silicon vacancy near the interface of SiO₂ with the two polar faces of 4H-SiC in model 4, 1.3 Å into the 4H-SiC from interface 2, the C face, (000-1), of 4H-SiC against SiO2, at a site bonded to 4 C, Fermi level at the VBM of 4H-SiC, against Si / HISS (remark: one site in one model; not checked against measurements) / formation energy (charge -3): 15.45 eV / formation energy (charge -4): 20.45 eV
amorphous HfO2 on amorphous In3GaZn2O8, O atom (bonded to 3 Hf at 2.13 to 2.23 Å; 2.4 Å from the defect's centre; 2.5 Å into the amorphous HfO2 from the interface) at an O vacancy (charge 0; 0.4 Å into the amorphous HfO2 from the interface) in a stack / PBEsol ΔSCF on HSE06 geometries (remark: atoms' shifts narrowly missed their lab check; one small model of the interface) / core-level O 1s binding-energy shift (relative to the mean line inside the amorphous HfO2 without the defect): -0.11 eV / initial-state part of the O 1s shift (relative to the mean line inside the amorphous HfO2 without the defect): 0.09 eV / final-state (screening) part of the O 1s shift (relative to the mean line inside the amorphous HfO2 without the defect): -0.20 eV